Computed values

crystal	case	theory	remark	mean nearest-neighbor distance of Mn [Å]	shortest nearest-neighbor distance of Mn [Å]	longest nearest-neighbor distance of Mn [Å]	displacement of Mn from the lattice site [Å]	magnetic moment per dopant [μB]	mean nearest-neighbor distance of the replaced atom in the undoped host [Å]
monoclinic β-Ga₂O₃ (C2/m) with 4.17% of the Ga atoms replaced by Mn (1.6×10²¹ cm⁻³)	neutral charge state, periodic dopant images, 6 O nearest neighbours, cell held at the pristine r2SCAN lattice, point symmetry m (Cs)	DFT-r2SCAN	not checked against measurements; another form is close in energy, and other methods may prefer it	2.020	1.898	2.138	0.02	4	1.998
In2O3 (Ia-3) with Mn on 3.12% of the In sites (9.5×10²⁰ cm⁻³)	periodic array of neutral dopants, site beside 6 O, at the undoped r2SCAN lattice, site symmetry 2	DFT-r2SCAN	not checked against measurements; another form is close in energy, and other methods may prefer it	2.099	1.932	2.282	0.09	4	2.189